Calculated properties

gaseous Zr(C8H14NO2)2(NEt2)2 (C8H14NO2 has SMILES COCCN=C(C)C=C(C)[O-]), from the crystal with space group P21/c, 4 formula units per primitive cell by r2SCAN on an unrelaxed geometry taken from a crystal → energy of the S = 1 state relative to the S = 0 state 253 kJ mol⁻¹
gaseous Pd(C11H5F6N2)(hfac) (C11H5F6N2 has SMILES FC(F)(F)c1cc(C(F)(F)F)c(-c2ccccn2)[n-]1), from the crystal with space group P-1, 8 formula units per primitive cell by r2SCAN on an unrelaxed geometry taken from a crystal → energy of the S = 1 state relative to the S = 0 state 252 kJ mol⁻¹